Calculated properties

formula	symmetry	method	remark	result
CeKSe₂	R3̄m	r2SCAN+rVV10	-	formation enthalpy -2.03 eV atom⁻¹
La2BC2	C2/m	r²SCAN	elastically unstable	C44 -2.1 GPa; C55 19.3 GPa; C66 54.2 GPa; C15 -15.7 GPa; C25 0.2 GPa; C35 30.4 GPa
NdHg2	P6/mmm	r²SCAN	-	unscreened Drude plasma energy 5.13 eV; smallest eigenvalue of the unscreened plasma frequency tensor 4.42 eV; lowest plasmon energy 6.86 eV; −ε′/ε″ (633 nm) 0.21; solar energy absorption of an opaque layer 41 %; T_vis of a 10 nm film 27 %
BiCaO₅P	P1̄	r²SCAN	-	unsigned quadrupole coupling constant (QCC) of Bi 812 MHz; highest Bi NQR frequency 134 MHz; principal EFG component V_zz at the P site 1.39 ×10²¹ V/m²; η of the EFG at P 0.84